Calculated properties

Calculations on gaseous GaF3(SMe2) (name: (dimethyl sulfide)trifluorogallium) with G0W0@ωB97X-D3(BJ)//ωB97X-D3(BJ) yield a binding energy of occupied level 1 (counted from the highest, with levels of like energy grouped) of 11.4 eV.
With G0W0@ωB97X-D3(BJ)//ωB97X-D3(BJ), we obtain for gaseous Ge(OH)(iPr-amd) (name: (N,N'-diisopropylacetamidinato)(hydroxo)germanium) a binding energy of occupied level 1 (counted from the highest, with levels of like energy grouped) of 8.2 eV, a binding energy of occupied level 2 (counted from the highest, with levels of like energy grouped) of 8.3 eV, a binding energy of occupied level 3 (counted from the highest, with levels of like energy grouped) of 10.2 eV, a binding energy of occupied level 4 (counted from the highest, with levels of like energy grouped) of 10.6 eV, a binding energy of occupied level 5 (counted from the highest, with levels of like energy grouped) of 11.6 eV and a binding energy of occupied level 6 (counted from the highest, with levels of like energy grouped) of 11.8 eV.
With G0W0@ωB97X-D3(BJ)//ωB97X-D3(BJ), we obtain for gaseous MoO2Cl(NMe2) (name: chloro(dimethylamido)dioxomolybdenum) (remark: not checked against measurements) a binding energy of occupied level 1 (counted from the highest, with levels of like energy grouped) of 9.9 eV, a binding energy of occupied level 2 (counted from the highest, with levels of like energy grouped) of 11.3 eV, a binding energy of occupied level 3 (counted from the highest, with levels of like energy grouped) of 11.6 eV, a binding energy of occupied level 4 (counted from the highest, with levels of like energy grouped) of 11.9 eV, a binding energy of occupied level 5 (counted from the highest, with levels of like energy grouped) of 12.8 eV and a binding energy of occupied level 6 (counted from the highest, with levels of like energy grouped) of 13.2 eV.
Calculations on gaseous Fe(C2H4)(CO)3 (name: tricarbonyl(ethylene)iron) with G0W0@ωB97X-D3(BJ)//ωB97X-D3(BJ) (remark: not checked against measurements; a ground state's spin is unsure) yield a binding energy of occupied level 1 (counted from the highest, with levels of like energy grouped) of 7.3 eV, a binding energy of occupied level 2 (counted from the highest, with levels of like energy grouped) of 7.5 eV, a binding energy of occupied level 3 (counted from the highest, with levels of like energy grouped) of 7.7 eV, a binding energy of occupied level 4 (counted from the highest, with levels of like energy grouped) of 8.0 eV, a binding energy of occupied level 5 (counted from the highest, with levels of like energy grouped) of 8.0 eV and a binding energy of occupied level 6 (counted from the highest, with levels of like energy grouped) of 8.4 eV.
Calculations on gaseous IrOF2 (name: difluorooxoiridium) with G0W0@ωB97X-D3(BJ)//ωB97X-D3(BJ) (remark: not checked against measurements) yield a binding energy of occupied level 1 (counted from the highest, with levels of like energy grouped) of 10.7 eV, a binding energy of occupied level 2 (counted from the highest, with levels of like energy grouped) of 10.8 eV, a binding energy of occupied level 3 (counted from the highest, with levels of like energy grouped) of 11.1 eV, a binding energy of occupied level 4 (counted from the highest, with levels of like energy grouped) of 11.2 eV, a binding energy of occupied level 5 (counted from the highest, with levels of like energy grouped) of 14.6 eV and a binding energy of occupied level 6 (counted from the highest, with levels of like energy grouped) of 15.3 eV.
Calculations on gaseous BMe(NEtMe) (name: (ethylmethylamido)(methyl)boron) with G0W0@ωB97X-D3(BJ)//ωB97X-D3(BJ) (remark: not checked against measurements) yield a binding energy of occupied level 1 (counted from the highest, with levels of like energy grouped) of 7.2 eV, a binding energy of occupied level 2 (counted from the highest, with levels of like energy grouped) of 9.6 eV, a binding energy of occupied level 3 (counted from the highest, with levels of like energy grouped) of 12.3 eV, a binding energy of occupied level 4 (counted from the highest, with levels of like energy grouped) of 12.6 eV, a binding energy of occupied level 5 (counted from the highest, with levels of like energy grouped) of 13.4 eV and a binding energy of occupied level 6 (counted from the highest, with levels of like energy grouped) of 13.7 eV.
With G0W0@ωB97X-D3(BJ)//ωB97X-D3(BJ), we obtain for gaseous SnCl2(OiPr) (name: dichloro(isopropoxo)tin) (remark: not checked against measurements) a binding energy of occupied level 1 (counted from the highest, with levels of like energy grouped) of 9.3 eV, a binding energy of occupied level 2 (counted from the highest, with levels of like energy grouped) of 10.6 eV, a binding energy of occupied level 3 (counted from the highest, with levels of like energy grouped) of 10.9 eV, a binding energy of occupied level 4 (counted from the highest, with levels of like energy grouped) of 11.4 eV, a binding energy of occupied level 5 (counted from the highest, with levels of like energy grouped) of 11.7 eV and a binding energy of occupied level 6 (counted from the highest, with levels of like energy grouped) of 12.0 eV.
Calculations on gaseous Ni(NH2)2 (name: diamidonickel) with G0W0@ωB97X-D3(BJ)//ωB97X-D3(BJ) (remark: not checked against measurements) yield a binding energy of occupied level 1 (counted from the highest, with levels of like energy grouped) of 8.6 eV, a binding energy of occupied level 2 (counted from the highest, with levels of like energy grouped) of 8.7 eV, a binding energy of occupied level 3 (counted from the highest, with levels of like energy grouped) of 9.7 eV, a binding energy of occupied level 4 (counted from the highest, with levels of like energy grouped) of 9.7 eV, a binding energy of occupied level 5 (counted from the highest, with levels of like energy grouped) of 9.8 eV and a binding energy of occupied level 6 (counted from the highest, with levels of like energy grouped) of 10.3 eV.
Calculations on gaseous In(Me-amd) (name: (N,N'-dimethylacetamidinato)indium) with G0W0@ωB97X-D3(BJ)//ωB97X-D3(BJ) yield a binding energy of occupied level 1 (counted from the highest, with levels of like energy grouped) of 7.6 eV.
With G0W0@ωB97X-D3(BJ)//ωB97X-D3(BJ), we obtain for gaseous MoCp2(NH2) (name: amidobis(cyclopentadienyl)molybdenum) (remark: not checked against measurements) a binding energy of occupied level 1 (counted from the highest, with levels of like energy grouped) of 5.2 eV, a binding energy of occupied level 2 (counted from the highest, with levels of like energy grouped) of 5.7 eV, a binding energy of occupied level 3 (counted from the highest, with levels of like energy grouped) of 6.0 eV, a binding energy of occupied level 4 (counted from the highest, with levels of like energy grouped) of 7.9 eV, a binding energy of occupied level 5 (counted from the highest, with levels of like energy grouped) of 8.9 eV and a binding energy of occupied level 6 (counted from the highest, with levels of like energy grouped) of 9.0 eV.
Calculations on gaseous SnMe(OH) (name: hydroxo(methyl)tin) with G0W0@ωB97X-D3(BJ)//ωB97X-D3(BJ) yield a binding energy of occupied level 1 (counted from the highest, with levels of like energy grouped) of 8.6 eV.
Calculations on gaseous SiF2(OSiH3) (name: difluoro(siloxo)silicon) with G0W0@ωB97X-D3(BJ)//ωB97X-D3(BJ) (remark: not checked against measurements) yield a binding energy of occupied level 1 (counted from the highest, with levels of like energy grouped) of 9.9 eV, a binding energy of occupied level 2 (counted from the highest, with levels of like energy grouped) of 12.6 eV, a binding energy of occupied level 3 (counted from the highest, with levels of like energy grouped) of 12.8 eV, a binding energy of occupied level 4 (counted from the highest, with levels of like energy grouped) of 14.7 eV, a binding energy of occupied level 5 (counted from the highest, with levels of like energy grouped) of 14.7 eV and a binding energy of occupied level 6 (counted from the highest, with levels of like energy grouped) of 15.8 eV.
Calculations on gaseous SnMe2(CF3) (name: dimethyl(trifluoromethyl)tin) with G0W0@ωB97X-D3(BJ)//ωB97X-D3(BJ) (remark: not checked against measurements) yield a binding energy of occupied level 1 (counted from the highest, with levels of like energy grouped) of 8.4 eV, a binding energy of occupied level 2 (counted from the highest, with levels of like energy grouped) of 10.6 eV, a binding energy of occupied level 3 (counted from the highest, with levels of like energy grouped) of 10.6 eV, a binding energy of occupied level 4 (counted from the highest, with levels of like energy grouped) of 10.9 eV, a binding energy of occupied level 5 (counted from the highest, with levels of like energy grouped) of 11.0 eV and a binding energy of occupied level 6 (counted from the highest, with levels of like energy grouped) of 14.4 eV.
Calculations on gaseous MoCp2H (name: bis(cyclopentadienyl)hydridomolybdenum) with G0W0@ωB97X-D3(BJ)//ωB97X-D3(BJ) (remark: not checked against measurements) yield a binding energy of occupied level 1 (counted from the highest, with levels of like energy grouped) of 6.0 eV, a binding energy of occupied level 2 (counted from the highest, with levels of like energy grouped) of 6.4 eV, a binding energy of occupied level 3 (counted from the highest, with levels of like energy grouped) of 6.8 eV, a binding energy of occupied level 4 (counted from the highest, with levels of like energy grouped) of 8.8 eV, a binding energy of occupied level 5 (counted from the highest, with levels of like energy grouped) of 8.9 eV and a binding energy of occupied level 6 (counted from the highest, with levels of like energy grouped) of 9.6 eV.
With G0W0@ωB97X-D3(BJ)//ωB97X-D3(BJ), we obtain for gaseous GaO(OH) (name: hydroxooxogallium) a binding energy of occupied level 1 (counted from the highest, with levels of like energy grouped) of 10.3 eV.
With G0W0@ωB97X-D3(BJ)//ωB97X-D3(BJ), we obtain for gaseous SiMe4 (name: tetramethylsilane) a binding energy of occupied level 1 (counted from the highest, with levels of like energy grouped) of 10.8 eV, a binding energy of occupied level 2 (counted from the highest, with levels of like energy grouped) of 13.5 eV, a binding energy of occupied level 3 (counted from the highest, with levels of like energy grouped) of 14.1 eV, a binding energy of occupied level 4 (counted from the highest, with levels of like energy grouped) of 14.5 eV and a binding energy of occupied level 5 (counted from the highest, with levels of like energy grouped) of 15.6 eV.